Simulation summary

Calculations on the CdZnTe2(100) [zincblende (110)]/Si(110) heterojunction with r²SCAN+rVV10 with HSE06 band edges yield a valence band step from Si to CdZnTe2 of -0.514 eV and a conduction band step from Si to CdZnTe2 of -0.101 eV.

Calculations on Pm-3m SrHg(110) on Pca21 Bi2MoO6(100) with r²SCAN+rVV10 yield a minimum interfacial distance of 2.40 angstrom and an interface dipole (ID) of -1.87 eV.